Calculated properties

Formula; Case; Method; Remark; Result
ring cleavage of surface-bound cyclo[CCCH₂CH₂CCCH₂CH] to give the open-chain species CCH₂CH₂CCCH₂CHC* on Ru(0001); -; rev-vdW-DF2; not checked against measurements; ΔE_rxn (species adsorbed separately) -0.95 eV
reaction Al(acac)(CH3)2* → Al(acac)(CH3)* + CH3* on Rh(211); acac: acetylacetonate; r²SCAN+rVV10//rev-vdW-DF2; "this method puts whole depositions too far uphill; the slab's lower magnetic state isn't used"; ΔE_rxn (species adsorbed separately) -1.36 eV
elementary step SiHF* + * → SiF* + H* on Mo(110); -; rev-vdW-DF2; not checked against measurements; ΔE_rxn (species adsorbed separately) -0.44 eV
amorphous organosilicate dielectric (SiCOH) containing one -CH3 group per silicon atom (simulated as Si₂₂C₂₂O₃₃H₆₆); reaction Si-O + H2 → Si-H + H-O of one molecule with one Si-O bond, single typical site: bond length 1.63 Å, Si under attack with 3 O and 1 C neighbors, departing O with 2 Si neighbors and a bond angle of 148°; r²SCAN on r²SCAN+rVV10 geometries; "the same calculation in r2SCAN+rVV10 missed its lab check on reaction energies; the glass is a bond-switching model"; E(product) − E(empty glass) − E(free molecule) 1.35 eV
amorphous SiOCN with 11% H (modelled as Si40O40N18C10H14); reaction Si-O + HF → Si-F + H-O of one molecule with one Si-O bond, at one 1.66 Å bond picked as typical, with the attacked Si bonded to 2 O, 1 N and 1 C, and the leaving O to 2 Si at an angle of 120° to the bond; rev-vdW-DF2 on r²SCAN+rVV10 geometries; "the same calculation in r2SCAN+rVV10 missed its lab check on reaction energies; the glass is a bond-switching model; the attacked bond doesn't fully break"; E(product) − E(empty glass) − E(free molecule) 0.45 eV
amorphous Al₂O₃ with 7.2×10¹⁴ OH/cm²; "reaction [C5H7O2]* + Hf(NMe2)4 → NMe2* + [C5H7O2]Hf(NMe2)3* (Hf(NMe2)4 = tetrakis(dimethylamido)hafnium) at a full inhibitor layer of acetylacetone (enol) (bound by Hacac + OH* → C5H7O2* + H2O; 3.6 per nm²), less one molecule per cell,, slab cell with a surface area of 1.11 nm²"; r²SCAN+rVV10; "not checked against measurements; one patch of a glass that a learned potential made; the slab has a lower form"; energy change of reaction from isolated reactants to adsorbed products 0.44 eV
CH₃C(O)₂CHC(CH₃)O* fragmentation step giving CH₃C(CH)O* + CH₃C(O)O* on an Cu(111) slab; -; RPBE//rev-vdW-DF2; not checked against measurements; ΔE_rxn (species adsorbed separately) -1.37 eV
the reaction Ti(N(CH3)2)(NH)* + H* → Ti(NH)* + HN(CH3)2* on N/Ti-terminated TiN(100); -; RPBE//rev-vdW-DF2; this method puts whole depositions too far uphill; ΔE_rxn (species adsorbed separately) 0.85 eV
Ge(100)-(2×1) with two H per dimer, one on each dimer atom; reaction Ge-H* + Ge2H6 → Ge-GeH3* + GeH4, slab cell with a surface area of 1.28 nm²; ωB97M-V//r²SCAN+rVV10; not checked against measurements; "energy change of reaction from isolated reactants to adsorbed products -0.50 eV; ΔE_rxn (separated reactants → separated products) -0.29 eV; by-product desorption energy 0.21 eV"
surface decomposition of CH₃NH₂* to CH₃NH* + H* on the Si termination of NbSi₂(101̄2); -; RPBE//rev-vdW-DF2; "not checked against measurements; the surface itself rearranges"; ΔE_rxn (species adsorbed separately) -0.69 eV
amorphous HfO₂ with 6.7×10¹⁴ OH/cm²; "reaction [C6H6N]* + HfI4 → I* + [C6H6N]HfI3 at a full inhibitor layer of aniline (bound by aniline + OH* → C6H6N* + H2O; 4.2 per nm²), less one molecule per cell,, slab cell with a surface area of 1.19 nm²"; optB88-vdW//r²SCAN+rVV10; "not checked against measurements; one patch of a glass that a learned potential made"; ΔE_rxn (separated reactants → separated products) 0.23 eV
C6* chain formation from the C6* ring on aluminum-terminated Al₃Ti(110); chain-C6: a chain of bare carbon atoms, ring-C6: a ring of bare carbon atoms; r²SCAN+rVV10//rev-vdW-DF2; "not checked against measurements; the surface itself rearranges"; ΔE_rxn (species adsorbed separately) -0.83 eV
the reaction BH2N(C(CH3)(NCH(CH3)2))(CH(CH3)2)* → iPr-amd* + BH2* on Co(0001); iPr-amd: N,N'-diisopropylacetamidinate; RPBE//rev-vdW-DF2; not checked against measurements; ΔE_rxn (species adsorbed separately) 0.74 eV
amorphous InGaZnO₄ with 6.9 × 10¹⁴ OH groups/cm²; reaction O-H* + SiHCl3 → O-SiHCl2* + HCl (first ligand exchange), lateral cell size 1.16 nm²; HSE06-D3(BJ)//r²SCAN+rVV10; "not checked against measurements; one patch of a glass that a learned potential made"; "ΔE_rxn (separated reactants → separated products) -0.79 eV; ΔE_rxn (separated reactants → separated products, best site found) -0.93 eV; reaction energy from isolated reactants to adsorbed products (before desorption) -1.28 eV; gaseous product desorption energy 0.49 eV"
reaction Ti(C₆H₆)₂* → Ti(C₆H₆)* + C₆H₆* on Al-terminated γ-TiAl(110); -; optB88-vdW//rev-vdW-DF2; this method puts whole depositions too far uphill; ΔE_rxn (species adsorbed separately) -1.52 eV
adsorbate-free GaN(101̄0); "reaction NH3(g) → NH2* + H* (dissociative adsorption; NH2 goes to the Ga atom and H to the N atom) at two bonded surface atoms (bare Ga and bare N), lateral cell area of 1.32 nm²"; r²SCAN+rVV10; "not checked against measurements; a state may be no true minimum"; ΔE_rxn from the separated reactants to the product -1.98 eV
step in which adsorbed ScI₂ and adsorbed H react to give adsorbed ScI and adsorbed HI on Al/Sc-terminated Al₃Sc(111); -; r²SCAN+rVV10//rev-vdW-DF2; this method puts whole depositions too far uphill; ΔE_rxn (species adsorbed separately) 2.82 eV
SiH₃OC(CH₃)(CHC(CH₃)(O))(a) → SiH₂OC(CH₃)(CHC(CH₃)(O))(a) + H(a) on nickel(111); -; optB88-vdW//rev-vdW-DF2; "not checked against measurements; a lower, chelated state may have been missed"; ΔE_rxn (species adsorbed separately) -2.02 eV
surface decomposition of AlH₂Cl* to AlHCl* + H* on the Al termination of θ-CuAl₂(001); -; r²SCAN+rVV10//rev-vdW-DF2; this method puts whole depositions too far uphill; ΔE_rxn (species adsorbed separately) 0.35 eV
Si(100)-(2×1) passivated with one F per dimer atom (two per dimer); "etch step (*Si)SiF3 + *Si-F → *Si + *Si + SiF4(g) (SiF4 leaving, with a neighbour's F; once the site has reacted with 2 F2), A = 1.18 nm² per surface cell"; HSE06-D3(BJ)//r²SCAN+rVV10 with a ωB97M-V cluster correction; r2SCAN+rVV10 missed its lab check on desorption; "reaction energy including product desorption 1.03 eV; E_des of the gaseous product 0.37 eV"
reaction SiCH2CHCH2* → CH2CHCH2* + Si* on Si-terminated MnP-type RhSi(011) (axes b < a < c); -; RPBE//rev-vdW-DF2; not checked against measurements; ΔE_rxn (species adsorbed separately) 0.04 eV
CH₂NH* fragmentation step giving CH₂* + NH* on an Ir(111) slab; -; RPBE//rev-vdW-DF2; not checked against measurements; ΔE_rxn (species adsorbed separately) -0.04 eV
the reaction SiN(CH3)2* → N(CH3)2* + Si* on Si-terminated Mo3Si(110); -; optB88-vdW//rev-vdW-DF2; not checked against measurements; ΔE_rxn (species adsorbed separately) -0.08 eV
the reaction CH3C* → CH2C* + H* on Si/Ti-terminated C54-TiSi2(131) (axes a < b < c); -; rev-vdW-DF2; not checked against measurements; ΔE_rxn (species adsorbed separately) 0.15 eV
surface decomposition of SiCl₂F* to SiCl₂* + F* on the Si termination of NiSi₂(111); -; RPBE//rev-vdW-DF2; not checked against measurements; ΔE_rxn (species adsorbed separately) 0.14 eV
decomposition of adsorbed Rh(cyclo[CCHCHCHCH])(CO)₂ to adsorbed Rh(CO)₂ and adsorbed cyclo[CCHCHCHCH] on the Al/Rh termination of RhAl(110); -; r²SCAN+rVV10//rev-vdW-DF2; this method puts whole depositions too far uphill; ΔE_rxn (species adsorbed separately) 0.27 eV
amorphous SiOₓ with x = 1.75 (modelled as Si40O70); reaction Si-O + NH3 → Si-NH2 + H-O of one molecule with one Si-O bond, at one 1.63 Å bond picked as typical, with the attacked Si bonded to 3 O and 1 Si, and the leaving O to 2 Si at an angle of 144° to the bond; r²SCAN on r²SCAN+rVV10 geometries; "the same calculation in r2SCAN+rVV10 missed its lab check on reaction energies; the glass is a bond-switching model; other bonds change too"; E(product) − E(empty glass) − E(free molecule) 1.43 eV
β-Si₃N₄(0001) surface with OH and NH densities of 6.0 and 6.0 nm⁻², respectively; reaction OH* + Hacac → acac* + H2O (Hacac = acetylacetone (enol)), slab cell with a surface area of 1.50 nm²; ωB97M-V//r²SCAN+rVV10; "not checked against measurements; the slab has a lower form"; "energy change of reaction from isolated reactants to adsorbed products -0.46 eV; ΔE_rxn (separated reactants → separated products) -0.01 eV; by-product desorption energy 0.45 eV"
the reaction AlH(CH3)F* → AlHF* + CH3* on Al/Ir-terminated IrAl(110); -; rev-vdW-DF2; "this method puts whole depositions too far uphill; a bond is so stretched that an adsorbate may be little more than its pieces"; ΔE_rxn (species adsorbed separately) 0.26 eV
α-cristobalite SiO2(101) with 4.9 single silanols per nm²; "reaction O-SiH(NMe2)2* + O → O-Si(NMe2)2* + OH (hydrogen abstraction by a radical; following O-H* + SiH(NMe2)3 → O-SiH(NMe2)2* + HNMe2; the grafted Si is bonded to one O of the surface), 1.63 nm² cell"; r²SCAN+rVV10; not checked against measurements; reaction energy ΔE, separated reactants → separated products, at the most favorable site found -0.59 eV
dissociation step *cyclo[CH(SiCl₃)CHCHCHCH] → *C5H5 + *SiCl₃ on MoSi₂(101̄1) (hexagonal, Si-terminated); -; RPBE//rev-vdW-DF2; not checked against measurements; ΔE_rxn (species adsorbed separately) 0.46 eV
reaction Al(C2H5)(dmap)* → Al(dmap)* + C2H5* on Al/Ni-terminated NiAl(110); dmap: 1-dimethylamino-2-propoxide; RPBE//rev-vdW-DF2; this method puts whole depositions too far uphill; ΔE_rxn (species adsorbed separately) 0.53 eV